Calculated properties

We ran DFT (r2SCAN) on a Zn atom (bonded to 4 O; 3.08 Å from the defect) at an O vacancy holding two H (charge +2; as one H on metal and a hydroxyl; the missing O was bonded to 2 In, 1 Ga and 1 Zn; nearest metals Ga at 1.9 Å, In at 2.2 Å, In at 2.6 Å, Zn at 2.6 Å and Zn at 3.5 Å) in reduced-density amorphous InGaZnO4 (ρ = 4.75 g cm⁻³) (remark: not checked against measurements; a learned potential made the glass; without the cell's charged background, about 0.2 eV higher per unit of positive charge; with the core hole its sign may differ) and found that its initial-state chemical shift of the Zn 1s binding energy from its mean in the defect-free film is 0.11 eV and its ΔEB(Zn 1s, initial state) with respect to the same site in the defect-free cell is 0.31 eV.